* interstitial oxygen near the interface between amorphous HfO<sub>2</sub> and the underlying amorphous InGaZn<sub>4</sub>O<sub>7</sub>, 0.5 Å into the amorphous InGaZn4O7 from interface 1, bonded to 1 Ga + 1 In + 2 Zn at charge 0, bonded to 1 Ga + 1 In + 2 Zn at charge -2: TASK (remark: one site in one model; a metastable level in HSE06; the glass itself may hold the carrier; includes a wider rearrangement of the stack; the defect moves or rebonds away from this site; the same calculation in HSE06 missed its lab check) ε(0/-1) − E<sub>VBM</sub>, a-InGaZn<sub>4</sub>O<sub>7</sub> 0.93 eV, ε(-1/-2) − E<sub>VBM</sub>, a-InGaZn<sub>4</sub>O<sub>7</sub> 0.80 eV